Calculated properties

Ca₆SiCO₂ in Fm3̄m / DFT (PBE) (remark: doubtful: the cell and its end members may not have kept one structure) / mixing energy relative to Ca₃SiO and Ca₃CO in the Pm3̄m structure 13.61 meV per atom